- Mn2 Ni1 Pt9 (P3̄m1), +0.8% biaxial strain in the (0001) plane: v2-sregTM density of states within about 0.4 eV of the Fermi energy 0.918 states/eV per atom, spin polarisation in the vicinity of the Fermi level -4.37 %, largest single-site spin moment (m_max) 3.756 μ_B
- In1 Pd1 (R3̄m): r2SCAN ρph(300 K) in the ab plane 13.74 μΩ cm, c-axis ρe-ph at 300 K 7.541 μΩ cm, electron-phonon coupling constant λ 0.427, electronic mean free path ℓ at 300 K 10.69 nm
- C1 Si5 (I4̄m2), +0.75% biaxial strain in the (001) plane: LDA calculated bandgap energy 0.0 eV
- CaFeO2 (P4/mmm), on the lattice of CaCuO2: WC density of states within about 0.2 eV of the Fermi energy 0.465 states/eV per atom, average electron speed at the Fermi level 3.645 10⁵ m/s, spin polarisation in the vicinity of the Fermi level -59.10 %, largest single-site spin moment (m_max) 2.636 μ_B
- Al1 K1 O3 (P4mm): PBEsol lowest q = 0 optical phonon frequency ν_opt (minus sign if imaginary) 118.8 cm-1
- Rb2Ga2SiGe (P-6m2), +2% biaxial strain in the (0001) plane: PBEsol (remark: without LO-TO splitting) maximum zone-center phonon frequency (no LO-TO splitting) 316 cm-1
- Al1 W2 (I4/mcm): MS2 calculated bandgap energy 0.0 eV
- Ca1 Cd2 Te5 Zn2 (R3m), +0.75% uniaxial strain along [0001]: PBEsol V/N 33 Å³/atom
- rock-salt LiF, -0.8% biaxial strain in the (110) plane: PET-OMat-S (machine-learned potential) strain-induced change in total energy 0.449 meV atom⁻¹, mean biaxial stress (tension positive) -1.105 GPa
- Ag6 Au2 Cd1 Zn3 (C2/m): r2SCAN+SOC density of states within about 0.4 eV of the Fermi energy 0.262 states/eV per atom
- Ag2 Pd3 Zn1 (P4/mmm): SevenNet-0 (machine-learned potential) Hill-averaged shear modulus GH 28.07 GPa, E_VRH 78.48 GPa, elastic stiffness constant C11 158.2 GPa, elastic stiffness constant C12 100.3 GPa, elastic stiffness constant C13 123.8 GPa, elastic stiffness constant C33 144.2 GPa
- Hg3 Se1 Te5 Zn3 (P3m1): r2SCAN V/N 31 Å³/atom
- Ca1 Mg2 O8 Sb2 (P3̄): MACE-MPA-0 (machine-learned potential) B0 69 GPa
- L12 Ni3Fe (Pm-3m), -1% uniaxial strain along [110]: r2SCAN+rVV10 density of states within about 0.2 eV of the Fermi energy 0.581 states/eV per atom, average electron speed at the Fermi level 3.914 10⁵ m/s, spin polarisation in the vicinity of the Fermi level -55.66 %, largest single-site spin moment (m_max) 3.195 μ_B, strain-induced change in total energy 1.103 meV atom⁻¹, applied uniaxial stress (σ > 0 for tension) -3.270 GPa; vs experimental value: unstrained Ni3Fe (Cu3Au type, Pm-3m): ordered moment = 2.97 μB (for Fe, ordered, neutron diffraction)
- As2 Eu1 Mg2 (P3̄m1): r2SCAN V/N 24 Å³/atom
- ZrIrCoAl (F-43m), +1.2% biaxial strain in the (001) plane: PBEsol+SOC net magnetic moment μ 0.2 μB/atom
- Au1 Sb1 Sr2 (Fm3̄m): PET-OMAD-S (machine-learned potential) B0 42 GPa
- Lu3Zr2N4 (P-3m1): r2SCAN formation energy -1.8 eV/atom
- Ta3 Tl1 (P4/mmm), at 4.5 GPa: HISS lowest q = 0 optical phonon frequency ν_opt (minus sign if imaginary) 119.2 cm-1
- Hf3 N4 Nb1 (Pmmm): MACE-MPA-0 (machine-learned potential) V/N 12 Å³/atom
- Br4 H2 K1 Tl1 (I422): PET-MAD-S 1.6 (machine-learned potential) lowest q = 0 optical phonon frequency ν_opt (minus sign if imaginary) 28.84 cm-1
- Al1 As1 In1 P1 (Pmm2): PBEsol lowest q = 0 optical phonon frequency ν_opt (minus sign if imaginary) 45.68 cm-1
- Co1 Cu10 Ni1 (C2/m): optB88-vdW density of states within about 0.4 eV of the Fermi energy 0.621 states/eV per atom, spin polarisation in the vicinity of the Fermi level -33.50 %, largest single-site spin moment (m_max) 1.165 μ_B
- Ag1 Cl1 Sr1 Te1 (P4/nmm): PBEsol formation energy -1.4 eV/atom